Calculated properties

ZnInPS [R3m]
functional: Boltzmann equation in r2SCAN
wave-like tunneling fraction of the lattice thermal conductivity at 300 K from the Boltzmann transport equation with r2SCAN: 0.54 %
lattice thermal conductivity anisotropy κ_max/κ_min at 300 K (r2SCAN): 1.22
r2SCAN phonon thermal conductivity κph in the direction of poorest heat conduction at 300 K: 12.41 W/(m·K)
mode-averaged phonon linewidth normalized by frequency at 300 K with the r2SCAN meta-GGA: 2.0 %
orientation-averaged phonon thermal conductivity at 300 K from r²SCAN Boltzmann transport calculations: 13.33 W/(m·K)

MnGa₂Se₄ [I4̄]
functional: Boltzmann equation in r2SCAN+rVV10
wave-like tunneling fraction of the lattice thermal conductivity at 300 K from the Boltzmann transport equation with r2SCAN: 1.00 %
⟨Γ/ω⟩ (phonon BTE, r2SCAN, 300 K): 0.87 %

Rb₂InGe₄As₇ [Cm]
functional: Boltzmann equation in r2SCAN+rVV10
wave-like tunneling fraction of the lattice thermal conductivity at 300 K from the Boltzmann transport equation with r2SCAN: 4.24 %
⟨Γ/ω⟩ (phonon BTE, r2SCAN, 300 K): 1.27 %

Y2SiTe [R-3m]
functional: Boltzmann equation in r2SCAN
wave-like tunneling fraction of the lattice thermal conductivity at 300 K from the Boltzmann transport equation with r2SCAN: 0.46 %
⟨Γ/ω⟩ (phonon BTE, r2SCAN, 300 K): 0.51 %

6H-SiC
functional: Boltzmann equation in r2SCAN
wave-like tunneling fraction of the lattice thermal conductivity at 300 K from the Boltzmann transport equation with r2SCAN: 0.20 %
ratio of κL in the most conductive direction to that in the least conductive at 300 K (Boltzmann transport, r²SCAN): 1.57
smallest eigenvalue of the κL tensor at 300 K (r2SCAN-BTE): 267.30 W/(m·K)
⟨Γ/ω⟩ (phonon BTE, r2SCAN, 300 K): 0.13 %
orientation-averaged phonon thermal conductivity at 300 K from r²SCAN Boltzmann transport calculations: 369.49 W/(m·K)
mean phonon thermal conductivity κph at 300 K and 20 nm grain size calculated with the r2SCAN functional: 30.5 W/(m·K)
experiment: thermal conductivity = 4.9 W/(cm K), or 490 W/(m K) (6H, 298 K)

Ba₂Sc₂O₅ [Pbam]
functional: Boltzmann equation in r2SCAN
wave-like tunneling fraction of the lattice thermal conductivity at 300 K from the Boltzmann transport equation with r2SCAN: 10.80 %
lattice thermal conductivity anisotropy κ_max/κ_min at 300 K (r2SCAN): 1.24
r2SCAN phonon thermal conductivity κph in the direction of poorest heat conduction at 300 K: 3.84 W/(m·K)
mode-averaged phonon linewidth normalized by frequency at 300 K with the r2SCAN meta-GGA: 2.5 %
orientation-averaged phonon thermal conductivity at 300 K from r²SCAN Boltzmann transport calculations: 4.18 W/(m·K)

BaYAgTe₃ [Cmcm]
functional: Boltzmann equation in r2SCAN+rVV10
wave-like tunneling fraction of the lattice thermal conductivity at 300 K from the Boltzmann transport equation with r2SCAN: 8.51 %
ratio of κL in the most conductive direction to that in the least conductive at 300 K (Boltzmann transport, r²SCAN): 2.04
smallest eigenvalue of the κL tensor at 300 K (r2SCAN-BTE): 0.97 W/(m·K)
⟨Γ/ω⟩ (phonon BTE, r2SCAN, 300 K): 2.33 %
orientation-averaged phonon thermal conductivity at 300 K from r²SCAN Boltzmann transport calculations: 1.41 W/(m·K)

scheelite-type YAsO4 [I41/a]
functional: Boltzmann equation in r2SCAN
wave-like tunneling fraction of the lattice thermal conductivity at 300 K from the Boltzmann transport equation with r2SCAN: 2.48 %
ratio of κL in the most conductive direction to that in the least conductive at 300 K (Boltzmann transport, r²SCAN): 1.47
r2SCAN phonon thermal conductivity κph in the direction of poorest heat conduction at 300 K: 8.85 W/(m·K)
⟨Γ/ω⟩ (phonon BTE, r2SCAN, 300 K): 1.07 %
orientation-averaged phonon thermal conductivity at 300 K from r²SCAN Boltzmann transport calculations: 11.60 W/(m·K)

ordered Mg₀.₅Hg₀.₂₅Cd₀.₂₅Te [I4̄2m]
functional: Boltzmann equation in r2SCAN+rVV10
wave-like tunneling fraction of the lattice thermal conductivity at 300 K from the Boltzmann transport equation with r2SCAN: 4.74 %
lattice thermal conductivity anisotropy κ_max/κ_min at 300 K (dispersion-corrected r2SCAN): 1.44
lowest directional κL at 300 K (r2SCAN+vdW): 1.26 W/(m·K)
average frequency-normalised phonon broadening at 300 K from r2SCAN including dispersion interactions: 2.4 %
orientation-averaged phonon thermal conductivity at 300 K from r²SCAN Boltzmann transport calculations: 1.63 W/(m·K)

KCuTe [P63/mmc]
functional: Boltzmann equation in r2SCAN
wave-like tunneling fraction of the lattice thermal conductivity at 300 K from the Boltzmann transport equation with r2SCAN: 2.12 %
ratio of κL in the most conductive direction to that in the least conductive at 300 K (Boltzmann transport, r²SCAN): 3.33
smallest eigenvalue of the κL tensor at 300 K (r2SCAN-BTE): 1.11 W/(m·K)
⟨Γ/ω⟩ (phonon BTE, r2SCAN, 300 K): 2.17 %
orientation-averaged phonon thermal conductivity at 300 K from r²SCAN Boltzmann transport calculations: 2.83 W/(m·K)

Cu₂MgGeTe₄ [I4̄2m]
functional: Boltzmann equation in r2SCAN+rVV10
wave-like tunneling fraction of the lattice thermal conductivity at 300 K from the Boltzmann transport equation with r2SCAN: 1.23 %
ratio of κL in the most conductive direction to that in the least conductive at 300 K (Boltzmann transport, r²SCAN): 1.28
smallest eigenvalue of the κL tensor at 300 K (r2SCAN-BTE): 5.22 W/(m·K)
⟨Γ/ω⟩ (phonon BTE, r2SCAN, 300 K): 1.33 %
orientation-averaged phonon thermal conductivity at 300 K from r²SCAN Boltzmann transport calculations: 6.19 W/(m·K)

ordered Mg₀.₅Hg₀.₂₅Zn₀.₂₅Se [I4̄2m]
functional: Boltzmann equation in r2SCAN+rVV10
wave-like tunneling fraction of the lattice thermal conductivity at 300 K from the Boltzmann transport equation with r2SCAN: 4.18 %
lattice thermal conductivity anisotropy κ_max/κ_min at 300 K (dispersion-corrected r2SCAN): 1.22
lowest directional κL at 300 K (r2SCAN+vdW): 2.04 W/(m·K)
average frequency-normalised phonon broadening at 300 K from r2SCAN including dispersion interactions: 2.1 %
orientation-averaged phonon thermal conductivity at 300 K from r²SCAN Boltzmann transport calculations: 2.34 W/(m·K)